We ran rev-vdW-DF2 on AlCpCl adsorbed on Al-terminated D023-ZrAl3(110) and found that its nearest-neighbour Al_ads–Zr_surf distance is 2.71 Å, its d_min(Al_ads-Al_surf) is 2.84 Å, its nearest-neighbour Cl_ads–Al_surf distance is 2.42 Å, its length of the longest Al-C bond within the adsorbed species is 2.45 Å, its longest carbon-carbon bond length in the adsorbate is 1.45 Å and its aluminum–chlorine bond length in the adsorbate is 2.38 Å.